Computed values

Calculations on a C_O-Hf_Al pair in alpha-aluminum(III) oxide (R-3c) (charge 0, spin 1/2, about C1 symmetry, nucleus: O with 3 Al at 1.84 to 1.99 Å and 1 Hf at 2.06 Å, 4.05 Å from the atom with the most spin) with PBEsol on HSE06 geometries yield an isotropic ¹⁷O hyperfine constant A_iso of -15.8 MHz, an anisotropic ¹⁷O hyperfine coupling constant b (A∥ = a + 2b) of -5.50 MHz, a ¹⁷O quadrupole coupling constant of 2.09 MHz and a site spin magnetisation (Voronoi-cell integration) of 0.032 electrons.
Calculations on a Ba_Hf-S_O pair in monoclinic hafnium(IV) oxide (charge +1, spin 1/2, on the O site with 3 Hf at a mean 2.08 Å, about C1 symmetry, nucleus: O with 4 Hf at 2.12 to 2.29 Å and 1 O at 2.44 Å, 2.78 Å from the atom with the most spin) with HSE06 (remark: this charge is never the stable one) yield an isotropic ¹⁷O hyperfine constant A_iso of -4.02 MHz, an anisotropic ¹⁷O hyperfine coupling constant b (A∥ = a + 2b) of -2.19 MHz, a ¹⁷O quadrupole coupling constant of -1.25 MHz, a η_Q of 0.53, a site spin magnetisation (Voronoi-cell integration) of 0.013 electrons and a s-orbital spin population in the atom's PAW sphere of 0.001 electrons.
Calculations on a Ge_Zr-Oᵢ pair in m-zirconium(IV) oxide (charge +1, spin 1/2, about C1 symmetry, nucleus: O with 4 Zr at 2.14 to 2.28 Å, 2.79 Å from the atom with the most spin) with HSE06 yield an isotropic ¹⁷O hyperfine constant A_iso of -4.37 MHz, an anisotropic ¹⁷O hyperfine coupling constant b (A∥ = a + 2b) of -2.86 MHz, a ¹⁷O quadrupole coupling constant of -0.75 MHz, a η_Q of 0.60, a site spin magnetisation (Voronoi-cell integration) of 0.015 electrons and a s-orbital spin population in the atom's PAW sphere of 0.001 electrons.
With PBEsol on HSE06 geometries, we obtain for an Al_Si-F_O pair in hafnon (hafnium(IV) silicate) (charge -1, spin 1/2, about Cs symmetry, nucleus: O with 1 Si at 1.63 Å and 2 Hf at 2.11 to 2.25 Å, 4.35 Å from the atom with the most spin, mean of 2 alike) (remark: this charge is never the stable one) an isotropic ¹⁷O hyperfine constant A_iso of -4.32 MHz, an anisotropic ¹⁷O hyperfine coupling constant b (A∥ = a + 2b) of -0.12 MHz and a site spin magnetisation (Voronoi-cell integration) of 0.002 electrons.
Calculations on Os on Sn's site in rutile SnO2 (P42/mnm) (charge +1, spin 3/2, about D2h symmetry, nucleus: O with 1 Os at 1.96 Å and 2 Sn at 2.11 to 2.13 Å, 1.96 Å from the atom with the most spin, mean of 4 alike) with PBEsol on HSE06 geometries yield an isotropic ¹⁷O hyperfine constant A_iso of -1.93 MHz, an anisotropic ¹⁷O hyperfine coupling constant b (A∥ = a + 2b) of -4.86 MHz, a ¹⁷O quadrupole coupling constant of 5.80 MHz and a site spin magnetisation (Voronoi-cell integration) of 0.153 electrons.
With DD-PBE0 on HSE06 geometries, we obtain for S_O in α-quartz germanium(IV) oxide (P3₁21) (charge +1, spin 1/2, about C1 symmetry, nucleus: O with 2 Ge at 1.74 to 1.75 Å, 3.39 Å from the atom with the most spin) (remark: a lower, rearranged state exists) an isotropic ¹⁷O hyperfine constant A_iso of -4.70 MHz, an anisotropic ¹⁷O hyperfine coupling constant b (A∥ = a + 2b) of -1.67 MHz, a ¹⁷O quadrupole coupling constant of -7.47 MHz and a site spin magnetisation (Voronoi-cell integration) of 0.012 electrons.
Calculations on an Al_Ti-N_O pair in anatase (titanium(IV) oxide) (charge +1, spin 1/2, about Cs symmetry, nucleus: O with 1 N at 1.33 Å and 2 Ti at 2.02 to 2.16 Å, 1.33 Å from the atom with the most spin) with r2SCAN on HSE06 geometries (remark: in a test radical the isotropic part was over 25% off the all-electron value) yield an isotropic ¹⁷O hyperfine constant A_iso of -45.1 MHz and an anisotropic ¹⁷O hyperfine coupling constant b (A∥ = a + 2b) of -51.0 MHz.
With DD-PBE0 on HSE06 geometries, we obtain for W on In's site next to Zn on Ga's site in InGaZnO4 (P2/m) (Ga and Zn ordered in rows, charge +1, spin 1/2, on the In site with 6 O at a mean 2.19 Å, about C1 symmetry, nucleus: O with 1 W at 2.03 Å, 1 Zn at 2.04 Å and 2 In at 2.21 to 2.24 Å, 2.03 Å from the atom with the most spin) an isotropic ¹⁷O hyperfine constant A_iso of -2.51 MHz, an anisotropic ¹⁷O hyperfine coupling constant b (A∥ = a + 2b) of -4.96 MHz, a ¹⁷O quadrupole coupling constant of -1.09 MHz and a site spin magnetisation (Voronoi-cell integration) of 0.042 electrons.